compound & system & functional & remark & result \\
\hline
amorphous InGaZnO4 with 6.9 OH per nm² & surface In atom (bonded to 4 O, and to Cl of the adsorbate; 1.3 Å below the adsorbate-free surface's top heavy atom) beside reacted HCl (split into Cl (on In) and H (on O)), coverage 0.86 per nm² & HSE06 ΔSCF on r2SCAN+rVV10 geometries & its lab check passed, but had no case like this; one small patch, and a learned potential made the glass; the surface is metastable, as it has a lower form; its calibration, in a metal, may not carry over; other products may be lower & In 3d5/2 binding energy (referenced to the vacuum level of the adsorbate-free surface, calibrated to one measured line) 449.73 eV \\
fluorinated bixbyite In2O3(111) at a coverage of 10.1 F atoms nm⁻² & surface In atom (bonded to 2 F and 4 O; 2.1 Å below the surface's top heavy atom; one of 7 alike) & HSE06 ΔSCF on r2SCAN+rVV10 geometries & its lab check passed, but had no case like this; one of several forms of this termination; its calibration, in a metal, may not carry over & vacuum-referenced In 3d5/2 core-level binding energy calibrated against one experimental peak 451.28 eV \\